First-principles data

crystal; theory; remark; result
Nb2O5(111) with a W(110) overlayer; r²SCAN+rVV10; -; interfacial distance 1.40 Å
monolayer WTeS stacked on monolayer Mo0.5W0.5S2; r²SCAN+rVV10 with HSE06 band edges; this method failed a lab check: barrier for holes; valence-band edge of the bottom layer above that of the top layer -0.0461 eV